First-principles data

| formula | case | functional | remark | result |
|---|---|---|---|---|
| Si(110) surface with each topmost Si atom capped by one hydrogen atom | reaction PH2(tBu) → PH(tBu)* + H* (opening one of the surface's Si-Si bonds; PH2(tBu) = (tert-butyl)phosphine), slab cell with a surface area of 1.25 nm² | optB88-vdW//r2SCAN+rVV10 | r2SCAN+rVV10 missed its lab check on barriers | activation energy Ea referenced to the adsorbed state 1.58 eV; saddle-point energy relative to the isolated reactants 1.16 eV |
| OH-terminated amorphous HfO2 (6.7 OH nm⁻²) | reaction SiPh(OMe)3 → SiPh(OMe)2* + OMe* (SiPh(OMe)3 = trimethoxy(phenyl)silane), slab cell with a surface area of 1.19 nm² | rev-vdW-DF2//r2SCAN+rVV10 | r2SCAN+rVV10 missed its lab check on barriers; a lower path may exist; a proton moves first, over the path's highest saddle; includes a surface proton's move; one patch of a glass that a learned potential made; other bonds change too | activation energy Ea referenced to the adsorbed state 0.04 eV |
| SiO2(101) surface (α-cristobalite) bearing 4.9 OH/nm² as single silanols | reaction O-Mo(NMe2)3* + H2O → O-Mo(NMe2)2(OH)* + HNMe2 (co-reactant's ligand exchange; following O-H* + Mo(NMe2)4 → O-Mo(NMe2)3* + HNMe2; the grafted Mo is bonded to one O of the surface), lateral cell area of 1.63 nm² | HSE06-D3(BJ)//r2SCAN+rVV10 | r2SCAN+rVV10 missed its lab check on barriers; a lower path may exist | Ea (relative to the adsorbed state) 0.35 eV; energy of the transition state above the separated reactants -0.27 eV |
| β-Si3N4(0001) bearing 6.0 NH2 groups and 6.0 NH groups per nm² | reaction N-H* + Si2Cl6 → N-SiCl3* + SiHCl3 (first ligand exchange; SiCl3 = trichlorosilyl), lateral cell area of 1.50 nm² | r2SCAN+rVV10 | this method missed its lab check on barriers; a higher saddle may lie on the way; other bonds change too | Ea (relative to the adsorbed state) 1.29 eV; effective energy barrier including the desorption step (largest climb from any state to any later state) 1.29 eV |
| H-terminated 4H-SiC(000-1) | reaction SiCl2(g) + H* → SiHCl2* (insertion in a surface bond) at a surface C atom, lateral cell area of 0.98 nm² | HSE06-D3(BJ)//r2SCAN+rVV10 with a ωB97M-V cluster correction | not checked against measurements | Ea (relative to the adsorbed state) 2.07 eV; energy of the transition state above the separated reactants 1.64 eV; reverse barrier 3.73 eV; maximum uphill energy along the reaction pathway, from any state to any later one 2.07 eV |
| Si0.5Ge0.5(100)-(2×1), with one H on each dimer atom | reaction Si-H* + AlMe2(OiPr) → Si-AlMe(OiPr)* + CH4 (ligand exchange on a hydrogen-ended surface), 1.22 nm² cell | RPBE//r2SCAN+rVV10 | not checked against measurements; one random arrangement of the alloy | Ea (relative to the adsorbed state) 1.03 eV; energy of the transition state above the separated reactants 1.45 eV; reverse barrier from the adsorbed products 1.58 eV; effective energy barrier including the desorption step (largest climb from any state to any later state) 1.45 eV |
| (10-10) face of AlN with one F adsorbed on each topmost Al site and one H on each topmost N site | etch step *AlF + *NH + HF(g) + HF(g) → *AlF-F + *NH-H + HF(g) (HF splitting its H-F bond over AlF and NH, with a second HF as the proton's relay), 0.93 nm² slab model | rev-vdW-DF2//r2SCAN+rVV10 | not checked against measurements | forward barrier from the adsorbed state 2.00 eV; ΔETS vs. isolated reactants 1.10 eV; reverse barrier from the adsorbed products 0.37 eV |
| amorphous Al2O3 with 7.2 OH per nm², carrying the product of O-H* + Mo(NMe2)4 → O-Mo(NMe2)3* + HNMe2 | reaction Mo(NMe2)3* + H2 → MoH(NMe2)2* + HNMe2, 1.11 nm² cell | HSE06-D3(BJ)//r2SCAN+rVV10 | not checked against measurements; a spin crossing wasn't calculated; a structure isn't fully relaxed; its electronic state is in doubt; one patch of a glass that a learned potential made; the path was followed in a higher electronic state; the precursor's own reaction is doubtful; the slab has a lower form | activation energy Ea referenced to the adsorbed state 0.75 eV |
| Ge(100)-(2×1), with one H on each dimer atom | reaction PCl3 → PCl2* + Cl*, 1.28 nm² cell | optB88-vdW//r2SCAN+rVV10 | r2SCAN+rVV10 missed its lab check on barriers; a lower path may exist; a structure isn't fully relaxed; other bonds change too; the saddle may be that of another motion | activation energy Ea referenced to the adsorbed state 1.81 eV; saddle-point energy relative to the isolated reactants 1.40 eV |
| amorphous Si2N2O | reaction Si-O + H2 → Si-H + H-O of one molecule with one Si-O bond, at the bond with the lowest transition state found | r2SCAN+rVV10 | barely checked against measurements; a learned potential made the glass; probably about 0.2 eV too low, to judge by coupled cluster on molecules; the attacked bond doesn't fully break | Ea (from the molecule's lowest state next to the bond) 1.69 eV |
| clean (0001) surface of ruthenium | reaction OctPO3H2 → C8H18O3P* + H* (by C-H scission; OctPO3H2 = octylphosphonic acid), slab cell with a surface area of 1.57 nm² | RPBE//r2SCAN+rVV10 | r2SCAN+rVV10 missed its lab check on barriers; crowded by its periodic images | activation energy Ea referenced to the adsorbed state 1.19 eV; saddle-point energy relative to the isolated reactants 1.63 eV |